DFT results

When Pd_Pt^0 in CrRhPtPd (#6) (cell size N_atoms = 32) is calculated with DFT-PBEsol, the density of states N(E) averaged over approximately EF ± 0.4 eV is 0.981 states/eV per atom, the net magnetic moment of the simulation cell (spin only) is 0.000 μ_B and the max. atomic spin moment ms is 1.556 μ_B.
We ran DFT-r2SCAN on Ga_i^0 in Y10Ga3Sb3 (#189) (32-atom host supercell, chemical potentials taken from the elemental phases) and found that its defect formation enthalpy ΔHf is -0.14 eV.
When Si2CN4 (Aea2) is calculated with DFT-HSE06, the calculated widest band gap in the vicinity of the Fermi level is 5.782 eV and the calculated E_gap (HOMO-LUMO) is 5.782 eV.
When Cd_Na (site 1 of 2) in Na4TlI5 (#71) (on 1 of 12 sublattice sites) is calculated with DFT-PBEsol, the net magnetic moment of the simulation cell (spin only) is 1 μ_B and the max. atomic spin moment ms is 0.413 μ_B.
We ran AM05 on Va_In^0 (site 1 of 2) in RbYIn2Cl6 (#146) (cell size N_atoms = 30) and found that its calculated widest band gap in the vicinity of the Fermi level is 3.261 eV and its calculated E_gap (HOMO-LUMO) is 0.000 eV.
We ran HISS on Pt_V^0 (site 2 of 5) in V12Pt3As (#47) (cell size N_atoms = 32) (remark: doubtful: the average over energy may be far from the value at the Fermi level itself, and can even change the other way) and found that its density of states N(E) averaged over approximately EF ± 0.4 eV is 0.496 states/eV per atom.
When Zn3CdS4 (#6) is calculated with DFT-HSE06, the ΔHf is -0.88 eV atom⁻¹.
We ran DFT-PBEsol on a (110)-oriented RhPdZnGa surface (#216) (17.0 Å slab) and found that its density of states N(E) averaged over approximately EF ± 0.2 eV is 0.389 states/eV per atom.